DFT results

The recoil ejection of AlF from the surface of rearranged form of amorphous Al2O3 with F (kick along the outward normal to the group AlF as a whole with ligands that it shared with its neighbours, which has 4 Al-O, 1 Al-F and 1 F-Al bonds to the surface and whose Al lies 2.99 Å below the highest atom, 1.11 nm² cell at 0 K, one trajectory after a recoil of 21.05 eV, the departing fragment being the kicked atoms with any ligands that hung on them, less any that have broken away) was studied in r2SCAN molecular dynamics (remark: a learned potential made the glass), where its restoring force acting on the outgoing fragment, t = 55.93 fs equals 4.29 eV/Å, its restoring force acting on the outgoing fragment, t = 77.75 fs equals -3.93 eV/Å, its restoring force acting on the outgoing fragment, t = 95.45 fs equals 1.14 eV/Å and its restoring force acting on the outgoing fragment, t = 113.92 fs equals 0.38 eV/Å.